Calculations on V_O with 2 added H near the a-ZrO2/a-Al2O3 interface (a-Al2O3 side of interface 1, d = 0.1 Å) with DFT (r2SCAN) (remark: one site in one model; a metastable level in HSE06; the passivant doesn't stay bonded at the defect; the defect moves or rebonds away from this site; a nearby site is lower; a lower state of another sort isn't counted; its depth differs with its charge; the same calculation in HSE06 missed its lab check) yield a transition level above valence band of amorphous ZrO2 (+3/+2) of 2.15 eV.